{"compound": "freestanding (011)-oriented HfO2 thin film 8 cation layers thick, cut from the ferroelectric orthorhombic Pca2_1 phase", "system": "polar c axis, coverage of 3 HCl per 37 Å² on each face", "method": "r2SCAN+rVV10", "remark": "not checked against measurements; includes the effect of the field from its faces' net charge; it may have no barrier to the lower form; only metastable", "excess normal force per unit width per face along the 5.22 Å cell edge (positive in tension) [N/m]": -1.79, "surface excess stress per side of the slab, at right angles to the 5.22 Å cell axis (negative if compressive) [N/m]": -2.21, "per-face excess shear stress magnitude along the 5.22 Å cell vector [N/m]": 0.29}